{"formula": "trigonal TiMo3S6Te2", "sg": "P3m1", "case": "+1.5% (0001) biaxial strain", "xc": "r2SCAN", "DOS within ~0.4 eV of EF [states/eV per atom]": 0.197}
{"formula": "RbTaSCl4", "sg": "C2", "case": "-1% biaxial strain in the (010) plane", "xc": "PBEsol", "remark": "without LO-TO splitting", "highest optical phonon frequency at Γ [cm-1]": 466}
{"formula": "orthorhombic Sc5GaN6", "sg": "Pmmm", "xc": "PBEsol", "heat of formation [eV per atom]": -1.72}
{"formula": "rhombohedral CdY2PbO6", "sg": "R3", "xc": "HSE06", "V/N [Å³ per atom]": 14.3}
{"formula": "tetragonal Hf5Ag", "sg": "P4/mmm", "xc": "MACE-MPA-0 (machine-learned potential)", "lowest q = 0 optical phonon frequency ν_opt (minus sign if imaginary) [cm-1]": 50.77}
{"formula": "tetragonal Au2GaAlSe4", "sg": "I-42m", "xc": "PBEsol", "lowest q = 0 optical phonon frequency ν_opt (minus sign if imaginary) [cm-1]": -29.12}
{"formula": "Sr2IrRuFe2Si4", "sg": "C222", "xc": "HSEsol", "magnetic moment per atom [μB per atom]": 0.33}
{"formula": "tetragonal Ba2CoAuN", "sg": "P4/mmm", "case": "at a pressure of 1.5 GPa", "xc": "HSE06", "remark": "without LO-TO splitting", "highest optical phonon frequency at Γ [cm-1]": 782}
{"formula": "tetragonal BaCaPF", "sg": "P4/nmm", "xc": "DD-PBE0", "theoretical smallest direct gap [eV]": 3.020}
{"formula": "cubic YWF6", "sg": "Fm-3m", "xc": "PBEsol", "ν (Hill average)": 0.380}
{"formula": "tetragonal YBaCuFeO5", "sg": "P4mm", "case": "uniaxial [001] strain of +2%, laterally clamped", "xc": "HSE06", "remark": "not the ground state", "largest atomic spin magnetic moment [μB]": 3.980}
{"formula": "orthorhombic MgCa3O4", "sg": "Cmmm", "xc": "HSE06", "theoretical band-gap energy [eV]": 5.59}
{"formula": "triclinic CdIn2TeSSe2", "sg": "P1", "xc": "r²SCANh", "remark": "doubtful: it includes the strain energy of another functional's geometry", "mixing energy relative to CdIn2S2Se2 and CdIn2Te2Se2 in the C2 structure [meV per atom]": 3.942}
{"formula": "L12 Cu3Ag", "xc": "LDA", "DOS within ~0.2 eV of EF [states/eV per atom]": 0.295, "intraband plasma frequency ωp (isotropic average) [eV]": 8.324, "⟨ρλ⟩ (orientational average) [10⁻¹⁶ Ω m²]": 7.778, "shear modulus (VRH average) [GPa]": 56.08, "polycrystalline Young's modulus (Hill) [GPa]": 152.0, "second-order elastic constant C11 [GPa]": 211.0}
{"formula": "Ti2MnVPt4", "sg": "Cmmm", "xc": "PBEsol", "remark": "doubtful; without LO-TO splitting", "highest optical phonon frequency at Γ [cm-1]": 283}
{"formula": "chalcopyrite AgInSe2", "xc": "HSE06", "theoretical band-gap energy [eV]": 0.98, "lab value": "band gap 1.24 eV (chalcopyrite, direct)"}